Q: What does r²SCAN shifted to the HSE06 gap give for Y₂SmLi₃Se₆ (C2/m)?
A: The n(0) is 2.46, the high-frequency dielectric constant ε_∞ is 6.05, the refractive index at 589 nm is 2.63, the birefringence Δn at long wavelengths is 0.101, the optical anisotropy Δn (589 nm) is 0.136 and the direct absorption onset at α = 1 μm⁻¹ is 3.45 eV.

Q: What does r²SCAN+rVV10 shifted to the HSE06 gap give for PaAg₂Na₂Te₄ (C2/m)?
A: The n(0) is 2.82, the high-frequency dielectric constant ε_∞ is 7.93, the refractive index at 589 nm is 3.31, the birefringence Δn at long wavelengths is 0.094, the optical anisotropy Δn (589 nm) is 0.191 and the direct absorption onset at α = 1 μm⁻¹ is 1.89 eV.